Calculations on the GePdZr(001) surface (Pnma, orthorhombic) (film 15.4 angstroms in thickness) with MS-B86bl (remark: doubtful: it includes the strain energy of another functional's geometry) yield an E_surf of 2.21 J/m². With optPBE-vdW, we obtain for the Al5HfRh2(100) surface (I4/mmm, tetragonal) (film 8.1 angstroms in thickness) (remark: doubtful: it includes the strain energy of another functional's geometry) an E_surf of 1.85 J/m². Calculations on the Rh3Sc2Ti(110) surface (P4/mmm, tetragonal) (film 8.8 angstroms in thickness) with GGA-PBEsol yield an E_surf of 1.77 J/m². Calculations on the Ni4Sn2YZn(11-20) surface (R-3m, rhombohedral) (film 4.2 angstroms in thickness) with SevenNet-0 (machine-learned potential) yield an E_surf of 1.03 J/m². With HSE06, we obtain for the S2TeZn3(10-10) surface (P6_3mc, hexagonal) (film 3.4 angstroms in thickness) an E_surf of 0.41 J/m². With GGA-PBEsol, we obtain for the ThSi2-type Si2Y(110) surface (film 11.1 angstroms in thickness) an E_surf of 0.90 J/m². With MACE-MPA-0 (machine-learned potential), we obtain for the Cl2K(010) surface (C2/m, monoclinic) (film 8.7 angstroms in thickness) an E_surf of 0.24 J/m². With GGA-PBEsol, we obtain for the Fe3Ni2Pt4(100) surface (C2/m, monoclinic) (film 7.8 angstroms in thickness) an E_surf of 2.39 J/m².